Calculated properties

monolayer NbOI2 in the NbOI2-type structure, uniform polarization reversal at fixed lattice, s is the path length over all atoms by r2SCAN+rVV10 (remark: not checked against measurements) -> polar displacement of the metals along the metal-oxygen chain axis at s = 0.03 Å 0.10 Å, polar displacement of the metals along the metal-oxygen chain axis at s = 0.08 Å 0.08 Å, polar displacement of the metals along the metal-oxygen chain axis at s = 0.12 Å 0.05 Å, polar displacement of the metals along the metal-oxygen chain axis at s = 0.17 Å 0.01 Å, polar displacement of the metals along the metal-oxygen chain axis at s = 0.22 Å 0.00 Å